Calculated properties

With r2SCAN on HSE06 geometries, we obtain for interstitial N paired with a Ge dopant on an Al site (N$_{i}$–Ge$_{Al}$) in AlN (charge +1, spin 1/2, about Cs symmetry, nucleus: Al with 4 N at 1.84 to 1.88 Å, 2.54 Å from the atom with the most spin, mean of 2 alike) (remark: the isotropic part lacks core polarization) an a$_{iso}$(²⁷Al) of 56.5 MHz and an axial part b of the aluminum-27 hyperfine interaction (A∥ = A$_{iso}$ + 2b) of 8.16 MHz.
Calculations on a Hf dopant on an Al site paired with a Hf dopant on an Al site (HfAl–HfAl) in α-Al$_2$O$_3$ (R-3c) (charge -1, spin 1/2, about Ci symmetry, nucleus: Al with 6 O at 1.85 to 1.99 Å, 3.57 Å from the atom with the most spin, mean of 2 alike) with DD-PBE0 on HSE06 geometries (remark: the isotropic part lacks core polarization) yield an a$_{iso}$(²⁷Al) of 8.70 MHz and an axial part b of the aluminum-27 hyperfine interaction (A∥ = A$_{iso}$ + 2b) of 0.58 MHz.